Calculated properties

- monoclinic Cu₃Cs₂F₈ in No. 12: r²SCAN mean atomic volume 17.7 A^3/atom
- tetragonal Zn₂GeTe₄ in No. 121: r2SCAN+rVV10 shifted to the HSE06 gap theoretical onset energy in excess of the band gap Eg 0.55 eV, threshold energy for direct absorption of 10 per micrometer 1.90 eV, 589 nm absorption coefficient due to k-conserving transitions 19 per μm, η_max of an ideal 0.5 μm thick solar cell (direct transitions only) 17.7 %
- Ti2RuRh in P4/mmm: r²SCAN mean atomic volume 14.6 A^3/atom
- trigonal Sn₄MgAs₅ in No. 156: r2SCAN+rVV10 ⟨V_Bader⟩(Mg) 6.8 Å3, ⟨V_Bader⟩(Sn) 29.8 Å3, ⟨V_Bader⟩(As) 35.7 Å3
- O in Fmmm: r2SCAN+rVV10 electric field gradient (EFG) Vzz at oxygen nuclei 14.0 ×10²¹ V/m², EFG asymmetry (O) 0.02, magnitude of CQ(O) 8.69 MHz, position of the highest-frequency peak in the oxygen NQR spectrum 2.61 MHz
- tetragonal CrZr₁₀Sb₄As in No. 97: r²SCAN Bader partial charge averaged over Zr sites 0.97 e, Bader partial charge averaged over Cr sites -1.04 e, Bader partial charge averaged over Sb sites -1.72 e, Bader partial charge averaged over As sites -1.84 e
- monoclinic CrAlSe₃ in No. 11: r2SCAN+rVV10 shifted to the HSE06 gap refractive index n (λ → ∞) 2.74, ε∞ 7.49, RI at 589 nm 3.26, static electronic birefringence 0.151, 589 nm birefringence 0.371, threshold energy for direct absorption of 1 per micrometer 2.07 eV
- La2NiIr4As3 in P-4m2: r²SCAN net spin moment 0.00 μB/atom
- trigonal GaLiRb₂Cl₆ in No. 164: r2SCAN+rVV10 electric field gradient (EFG) Vzz at rubidium nuclei 1.97 ×10²¹ V/m², EFG asymmetry (Rb) 0.00, magnitude of CQ(Rb) 6.36 MHz, position of the highest-frequency peak in the rubidium NQR spectrum 3.18 MHz, electric field gradient (EFG) Vzz at lithium nuclei 0.055 ×10²¹ V/m², EFG asymmetry (Li) 0.00
- monoclinic Pu₂S₃O₁₂ in No. 15: r2SCAN+U m(Pu) 4.43 μ_B
- Y3RuB7 in Cmcm: r²SCAN electronic DOS at the Fermi energy 0.22 per eV per atom
- cubic KB₆ in No. 221: r²SCAN electronic DOS at the Fermi energy 0.17 per eV per atom
- rhombohedral AuAg₈Te₆ in No. 148: r2SCAN+rVV10 Ag 4d partial density of states at the Fermi level per eV per Ag atom 0.071, Au 5d partial density of states at the Fermi level per eV per Au atom 0.44, Te 5s partial density of states at the Fermi level per eV per Te atom 0.012, Te 5p partial density of states at the Fermi level per eV per Te atom 0.69
- rhombohedral Ir₃NiLa₂ in No. 166: r²SCAN formation energy from the elements -0.68 eV atom⁻¹
- trigonal Mo₂GaInO₈ in No. 164: r2SCAN+U c-axis hole effective mass 1.7 m₀
- orthorhombic InSbP₄O₁₄ in No. 33: r²SCAN valence-band separation Ev1 − Ev2 0.00 eV
- cubic AlZnMgLa in No. 216: r²SCAN ⟨V_Bader⟩(La) 24.0 Å3, ⟨V_Bader⟩(Mg) 7.7 Å3, ⟨V_Bader⟩(Zn) 26.4 Å3, ⟨V_Bader⟩(Al) 32.5 Å3
- tetragonal CoAgI₄ in No. 82: r2SCAN+U+rVV10 theoretical band gap 0.00 eV
- cubic InCuYLi in No. 216: r²SCAN minimum Li–In interatomic distance 2.88 Å, minimum Y–Cu interatomic distance 2.88 Å
- orthorhombic Sn₅BiSe₇ in No. 63: r2SCAN+rVV10 Bader partial charge averaged over Bi sites 1.08 e, Bader partial charge averaged over Sn sites 0.97 e, Bader partial charge averaged over Se sites -0.85 e
- monoclinic HgNd₂O₄ in No. 12: r²SCAN elastic stiffness constant C11 204 GPa, elastic stiffness constant C12 90.9 GPa, elastic stiffness constant C13 87.6 GPa, elastic stiffness constant C22 161 GPa, elastic stiffness constant C23 65.4 GPa, elastic stiffness constant C33 180 GPa
- In3Ga8Sn in P3m1: r²SCAN electronic DOS at the Fermi energy 0.38 per eV per atom
- triclinic Li₃BiO(OH)₄·2H₂O in No. 2: r2SCAN+rVV10 ⟨V_Bader⟩(Li) 3.1 Å3, ⟨V_Bader⟩(Bi) 21.2 Å3, ⟨V_Bader⟩(O) 15.4 Å3, ⟨V_Bader⟩(H) 1.8 Å3
- rhombohedral InY₂S in No. 166: r2SCAN+rVV10 electric field gradient (EFG) Vzz at sulfur nuclei -0.42 ×10²¹ V/m², EFG asymmetry (S) 0.00, magnitude of CQ(S) 0.702 MHz, position of the highest-frequency peak in the sulfur NQR spectrum 0.351 MHz